| compound | system | method | remark | result |
|---|---|---|---|---|
| amorphous oxide with a metal composition of In:Ga:Zn = 1:3:2 | 36 Ga atoms, defect-free, quenched sample 8 | r2SCAN | not checked against measurements; a learned potential made the glass | initial-state contribution to the gallium 1s binding-energy shift, averaged over the 29 atoms bonded to 4 O and referenced to the average of all gallium atoms 0.02 eV; initial-state contribution to the gallium 1s binding-energy shift, averaged over the 7 atoms bonded to 5 O and referenced to the average of all gallium atoms -0.07 eV |
| amorphous In-Ga-Zn oxide (In:Ga:Zn = 2:3:1) | 36 Ga atoms, defect-free, quenched sample 4 | r2SCAN | not checked against measurements; a learned potential made the glass | initial-state contribution to the gallium 1s binding-energy shift, averaged over the 24 atoms bonded to 4 O and referenced to the average of all gallium atoms 0.00 eV; initial-state contribution to the gallium 1s binding-energy shift, averaged over the 10 atoms bonded to 5 O and referenced to the average of all gallium atoms 0.05 eV |